First-principles data

Compound, Symmetry, Functional, Result
ordered Ta1.5Nb0.5Os, Cmmm, r²SCAN, field gradient Vzz (Os) 16.5 ×10²¹ V/m²; field gradient's asymmetry (Os) 0.06
VCr2Ga, P42/mmc, r²SCAN, net moment 0.00 μB/atom
MnHfF6, C2/m, r2SCAN with spin–orbit coupling, magnetic anisotropy constant 0.015 MJ/m³; magnetic anisotropy energy 0.0099 meV per magnetic atom
Li2Cu2PaTe4, C2/m, HSE06, sizes of the largest moments within atomic spheres (Pa) 0.99 μB